Calculated properties

zinc-blende InP (F-43m), -0.75% biaxial strain in the (111) plane by GFN1-xTB (tight binding) => strain-induced change in total energy 1.136 meV/atom, average in-plane normal stress (+ tensile, − compressive) -0.923 GPa
gamma-titanium aluminide (P4/mmm, No. 123), +1.5% equibiaxial strain in (001) by r2SCAN (remark: doubtful) => strain-induced change in total energy 4.239 meV/atom